Calculated properties

crystal; space group; case; functional; remark; result
pristine β-Ga₂O₃(010); -; etch step SOCl2(g) → Cl (on 2 Ga) + SOCl (on 1 Ga and 1 O) (SOCl2 breaking its S-Cl bond), simulation cell of 1.37 nm²; r²SCAN+rVV10; the surface is metastable, as it has a lower form; chlorine–sulfur separation in the transition state for the bond that breaks 2.44 Å
bilayer of WSSe (Se-W-S from the bottom) on WSSe (S-W-Se from the bottom) sliding from AbA BcB to AbA CaC stacking; -; at 8 GPa vertical pressure, sites listed from the bottom up, capitals for anions; r²SCAN+rVV10; not checked against measurements; "lattice constant a (taken from the isolated layer and kept fixed) 3.237 Å; magnitude of the electrostatic potential step across a lone WSSe layer on this lattice 0.716 V; electrostatic potential step change (top − bottom, in vacuum) 215.2 mV; half the magnitude of the change in 2D out-of-plane polarization on switching 0.953 pC/m; energy barrier to lateral sliding of the layers 54.79 meV per unit cell; sliding energy barrier per unit area 6.039 meV/Å²"
Sn_6/TiC(100) (clean surface); -; energetically preferred 3D or upright adsorption geometry; r²SCAN+rVV10; -; "min. d(Sn–Sn), intracluster 2.90 Å; closest contact with a surface C atom 2.24 Å; net Bader charge of the cluster 0.93 e; total Hirshfeld spin moment of the cluster 0.0 Bohr magnetons; cluster–substrate binding energy excluding the relaxation of the detached cluster (positive = bound) 9.63 eV"
the reaction cyclo[CCCH2CH2CCHCH2CH]* + O* → cyclo[CCCH2CH2CCCH2CH]* + OH* on Ir(100); -; -; r²SCAN+rVV10//rev-vdW-DF2; the same calculation in rev-vdW-DF2 missed its lab check; transition-state energy relative to the separately adsorbed reactants 1.28 eV
hexagonal BN; -; carbon-vacancy pair (C_N–V_B), at the measured lattice, charge -1, spin 1/2, about C1 symmetry, nucleus: B with 2 N at 1.40 to 1.45 Å and 1 C at 1.56 Å, 1.56 Å from the atom with the most spin; r²SCAN on HSE06 geometries; "a lower, rearranged state exists; in a test radical the isotropic part was over 25% off the all-electron value"; "isotropic ¹¹B hyperfine coupling constant -17.6 MHz; ¹¹B anisotropic hyperfine constant b (A∥ = a + 2b) 3.11 MHz"
baddeleyite-type HfO₂; -; fluorine at the oxygen position (F_O), O site with CN = 3, net defect charge -1 e; HSE06 (partly with r²SCAN force constants) + T-matrix; "not checked against measurements; the defect's scattering is probably a little low; a charged defect's resonance can depend on the cell's size; the change in the bonds probably reaches beyond the atoms calculated; the host's anharmonic force constants fit less well than usual"; lowest frequency of resonant phonon scattering, identified from phase shifts, sharp or broad 5.7 THz
SiO₂ on the Si₃N₄ substrate; -; "O atom (bonded to 3 Si at 1.76 to 1.83 Å; 4.3 Å from the defect's centre; 1.6 Å into the amorphous SiO2 from the interface) at an O vacancy (charge +2; 0.2 Å into the amorphous SiO2 from the interface) in a stack"; PBEsol ΔSCF on HSE06 geometries; "atoms' shifts narrowly missed their lab check; one small model of the interface; the defect has rebonded away from its first site"; "O 1s CLS vs. mean BE inside defect-free a-SiO₂ 2.24 eV; O 1s binding energy shift due to initial-state effects, relative to the line averaged over the interior of the amorphous SiO₂ before the defect is introduced 3.05 eV; screening contribution to the O 1s binding-energy shift with respect to the average inside the a-SiO₂ without the defect -0.81 eV"
rutile TiO₂; P4₂/mnm, no. 136; manganese at the titanium position (Mn_Ti), charge +1, spin 2, about C1 symmetry, nucleus: Ti with 6 O at 1.81 to 2.19 Å, 3.82 Å from the atom with the most spin, mean of 2 alike; DD-PBE0 on HSE06 geometries; a lower, rearranged state exists; site spin magnetisation (Voronoi-cell integration) -0.014 electrons
a free-standing (0001) film of 6 cation layers cut from wurtzite (P63mc) ZnO; -; 2×2 cell, with 1 × (OH⁻ added on the positive face and H⁺ added on the negative face) per 36 Å² cell; PBEsol on r²SCAN+rVV10 geometries; "not checked against measurements; unsure, as the film's gap is nearly or fully closed in r2SCAN+rVV10; includes the effect of the field from its faces' net charge"; "slab energy in excess of the bulk crystal and free H₂O at 0 K, divided by the total area of both surfaces 0.940 J m⁻²; formation energy from bulk wurtzite (P63mc) and free H₂O molecules at 0 K 176.8 meV per cation"
Br loss from SiBr₃I* to give SiBr₂I* and Br* on the Si-terminated (210) facet of HfSi (axis convention b < c < a); -; -; RPBE//rev-vdW-DF2; "a lower path, on which other bonds change too, may exist; the barrier may be too low, as DFT didn't follow the whole path; it probably has a faster way to split"; apparent activation energy relative to the gas-phase reactant -0.89 eV
reaction of CuCl with CH₃CH₂OH to form Cu(CH₃CH₂O) and HCl in the gas phase; -; -; collision-limit rate theory on PW6B95-D3(BJ)//ωB97X-D3(BJ); "the same calculation in ωB97M-V missed its lab check on rates; no saddle was found, and the real rate may be far lower; the pair may be trapped as a complex"; "upper bound on log10(k_∞/cm³ molecule⁻¹ s⁻¹) at 100 °C -26.8; upper bound on log10(k_∞/cm³ molecule⁻¹ s⁻¹) at 200 °C -23.1; upper bound on log10(k_∞/cm³ molecule⁻¹ s⁻¹) at 300 °C -20.7; upper bound on log10(k_∞/cm³ molecule⁻¹ s⁻¹) at 400 °C -19.0"
alpha-quartz GeO2; P3121; Al on Ge's site next to N on O's site, in its lowest form at each charge; DD-r²SCAN; "the supercell may bias an open shell's anisotropy; not checked against measurements"; "formation energy sensitivity to equibiaxial tensile strain in the (001) plane for the defect with charge 0, ∂E_form/∂ε -38 meV/%; strain derivative of the defect formation energy for uniaxial stress along [100] (tensile strain positive), charge state 0, minimum over defect orientations -32 meV/%; rate of change of the formation energy with uniaxial-stress tensile strain along [100], q = 0, highest value over orientations 12 meV/%"
cubic InP; F-43m, no. 216; recoiling P atom, struck atom bonded to 4 In, 15.7 eV transferred, single event, 144 atoms per cell, 0 K, initial momentum along [0.17 -1 0.01], 48° off the direction to a bonded atom, In lying 4.6 Å downrange at a lateral offset of 1.7 Å; r²SCAN molecular dynamics; -; "distance of the primary knock-on atom (PKA) from its initial position at 38.35 fs 2.99 Å; distance of the primary knock-on atom (PKA) from its initial position at 59 fs 3.76 Å; distance of the primary knock-on atom (PKA) from its initial position at 86.68 fs 4.58 Å; distance of the primary knock-on atom (PKA) from its initial position at 129.85 fs 5.86 Å; distance of the primary knock-on atom (PKA) from its initial position at 193.33 fs 5.84 Å; distance of the primary knock-on atom (PKA) from its initial position at 291.57 fs 5.72 Å"
non-crystalline In-Ga oxide of metal composition In:Ga = 1:2; -; "O atom (bonded to 1 In and 3 Ga; 3.75 Å from the defect) at an O vacancy (charge +2; the missing O was bonded to 1 In and 2 Ga; nearest metals Ga at 2.1 Å, In at 2.1 Å, Ga at 2.2 Å, Ga at 2.6 Å and Ga at 3.4 Å)"; LAK on r²SCAN geometries; "such values missed their lab check; a learned potential made the glass"; ¹⁷O quadrupolar coupling constant C_Q -2.46 MHz
solid BiGa(tBu)3(Et)3; -; molecular crystal in the P21/c structure, primitive cell of 4 formula units; PBE0-D4//rev-vdW-DF2; the same calculation in rev-vdW-DF2 missed its lab check on differences between like compounds; "sublimation energy excluding zero-point and thermal contributions 105.5 kJ/mol; enthalpy of sublimation at 298 K, estimated as the static sublimation energy minus 2RT 100.6 kJ/mol; D4 dispersion correction to the static sublimation energy 121.6 kJ/mol"
amorphous In-Ga-Zn oxide (In:Ga:Zn = 1:1:4); -; "O atom (neighbours Ga at 1.91 Å (which has 4 O), Ga at 1.98 Å (4 O), Zn at 2.03 Å (4 O), In at 2.29 Å (5 O); 3.05 Å from the defect) at an O vacancy (charge +2; the missing O was bonded to 2 In and 2 Zn; nearest metals Zn at 2.2 Å, Zn at 2.2 Å, Ga at 2.7 Å, In at 2.8 Å and In at 2.9 Å)"; DFT (r2SCAN); "not checked against measurements; a learned potential made the glass; without the cell's charged background, about 0.2 eV higher per unit of positive charge; with the core hole its sign may differ"; "initial-state O 1s core-level binding energy shift relative to the O average in the defect-free film 0.84 eV; O 1s BE shift (initial state only, same atom, defective minus pristine) 0.96 eV"
cubic MgZn₃Se₄; P-43m, no. 215; sodium interstitial (Naᵢ), ordered alloy; r²SCAN with HSE06 band edges; a lower state may be missing; "maximum stable charge state 1 e; lowest stable charge state q 0.00 e"
clean Au(111) surface; -; "band of the antisymmetric N-C stretch of CH3 bonded to N (mixed with the rock of CH3 bonded to N; one mode per cell) at the reacting site after the step SiMe3(NMe2) → SiMe3* + NMe2*, in-plane cell area of 1.2 nm²"; rev-vdW-DF2; "not checked against measurements; the real surface's full reconstruction is left out; the product may have lower forms"; infrared band strength per cell for out-of-plane polarisation 0.0 km/mol
the gas-phase protolysis Sn(N(CH3)2)4 + N2H4 → Sn(N(CH3)2)3(NH2NH) + HN(CH3)2; -; -; PBE0-D3(BJ)//ωB97X-D3(BJ); -; H(products) − H(reactants) at 298 K 3.2 kJ/mol
gas-phase oxidative addition of HBr to Rh(CH₂CHCH₂)(CO)₂ to form RhH(CH₂CHCH₂)Br(CO)₂; -; -; ωB97X-D3(BJ); the path may end in a higher isomer of the product; "bromine–hydrogen distance across the broken bond in the product 4.12 Å; Mayer bond order (MBO) of the cleaved Br–H bond in the product 0.07; length of the newly formed Rh–Br bond in the product 2.57 Å; Rh–Br Mayer bond order in the product (new bond) 0.80; length of the newly formed Rh–H bond in the product 1.55 Å; Rh–H Mayer bond order in the product (new bond) 0.83"
perovskite BaZrO3 with 1 Ga for Zr and 1 Nb for Zr in 8 formula units; -; lowest arrangement found, stress-free, space group C2/m, pseudocubic axes a ≤ b ≤ c; DFT (PBEsol); the same calculation in r2SCAN+rVV10 missed its lab check; "frequency of the a-polarised soft phonon 103 cm^-1; frequency of the b-polarised soft phonon 103 cm^-1; ω_soft (E ∥ c) 46 cm^-1; soft-mode fraction of the ionic dielectric constant along a 0.26; fraction of the b-axis ionic permittivity due to the soft mode 0.26; Δε_soft/ε_ion along c 0.61"
additional B atom in a-WN; -; in one cell, at the most stable site, with nearby atoms N 1.45, N 1.47, W 2.34, W 2.35, W 2.35, W 2.68, W 2.71 Å away; DFT (r2SCAN); "a most stable site has a host atom moved to another place, and a lower one may have been missed; a learned potential made the glass"; "Bader charge on B 1.05 e; B partial volume (approx.) 0.7 Å^3; largest displacement of any host atom (here W) 2.30 Å"
reaction SiH2I2* → SiHI2* + H* on Si-terminated MnP-type RhSi(011) (axes b < a < c) precovered with 4.4 CH2CHCH2 per nm²; -; in-plane cell area 1.58 nm²; harmonic transition-state theory on RPBE//rev-vdW-DF2; "the barrier may be too low, as DFT didn't follow the whole path; the reactant is unbound in this method, so this means little"; "log10(k_1/s⁻¹), forward step, T = 200 °C -10.0; log10(k_1/s⁻¹), forward step, T = 300 °C -6.0; log10(k_1/s⁻¹), forward step, T = 400 °C -3.2"
Zr-doped Sr₅Ti₄O₁₃ (Ruddlesden-Popper phase, 1 Ti replaced per 2 formula units); -; σ = 0, SG P1, aristotype RP axes, a ≤ b; DFT (PBEsol); "not checked against measurements; functionals disagree on whether it's polar; includes local shifts around the defects"; "mean Ti polar displacement along the a axis 0.015 Å; b component of the average Ti polar displacement 0.015 Å; mean Ti polar displacement ⟨u_c⟩ 0.004 Å"